DFT results

compound, symmetry, method, remark, F K-edge XANES first-peak cross section (BSE) [Mb]
NaBiPd2F8, No. 97, the Bethe-Salpeter equation for an X-ray absorption spectrum (on r2SCAN's bands), -, 1.11
AgBF4, No. 62, the Bethe-Salpeter equation for an X-ray absorption spectrum (on r2SCAN's bands), at one of F's 3 sites, 0.85